With r2SCAN+rVV10, we obtain for Tl3AsO4 (P63, #173) an E_form of -1.20 eV per atom.
With PBE, we obtain for BaPd2 (P6/mmm) an E_form of -0.48 eV per atom.